Computed values

compound & symmetry & method & remark & energy of mixing from Pd3Sn and Ag3Sn in the Pm-3m structure [meV/atom] \\
\hline
tetragonal Ag$_{2}$PdSn & P4/mmm & rSCAN & doubtful: it includes the strain energy of another functional's geometry & -6.124 \\
tetragonal Ag$_{5}$PdSn$_{2}$ & I4/mmm & PET-OMAD-S (machine-learned potential) & doubtful: the cell and its end members may not have kept one structure & 14.97 \\
tetragonal AgPd$_{2}$Sn & P4/mmm & DFT-r2SCAN & doubtful: the cell and its end members may not have kept one structure & -11.82 \\